Compound, Space group, Case, Functional, Net spin on the atom (in its Voronoi cell) [electrons]
diamond cubic Si, Fd-3m, "Ge on Si's site next to interstitial Cr, charge +1, spin 5/2, about C2v symmetry, nucleus: Cr with 9 Si at 2.47 to 2.76 Å and 1 Ge at 2.78 Å, part of the defect and with the most spin", r2SCAN on HSE06 geometries, 3.757